First-principles data

With r2SCAN molecular dynamics, we obtain for one impact of a neutral 25 eV Ar atom on Mo(110) without adsorbates (incident perpendicular to a 0 K slab, targeted 0.1 Å from the uppermost Mo atom, undeflected path passing 0.10 Å from a top Mo atom and 1.47 Å from one 2.1 Å below the top) (remark: not checked against measurements; one trajectory, not a mean) a number of the slab's bonds left broken of 0.00.
With r2SCAN molecular dynamics, we obtain for one impact of a neutral 75 eV Ar atom on Si(100)-(2×1), with one Br on each dimer atom (incident along the normal, aimed at a point 0.1 Å from the highest atom, which is Br, on a line that passes 0.10 Å from Br 2.1 Å above the top and 0.70 Å from Si at the top, slab at 0 K) (remark: not checked against measurements; the slab is thin for this impact; not converged with the k-mesh; one trajectory, not a mean) a number of the slab's bonds left broken (between the atoms that remain, after relaxing) of 20 and a number of new bonds in the slab (between the atoms that remain, after relaxing) of 24.